Calculated properties

DFT-PBE predicts that AgFeOTe (R3m) (remark: not the ground state) has an E_f of -0.26 eV atom⁻¹.

PET-MAD-S 1.6+D3(BJ) (machine-learned potential) gives ordered Ga0.75Al0.25As0.25Sb0.75 (R3m) (ε_biax = +3% in the (0001) plane, all other strains zero) a strain energy of 20.17 meV/atom and an avg. in-plane stress (+ = tension) of 3.729 GPa.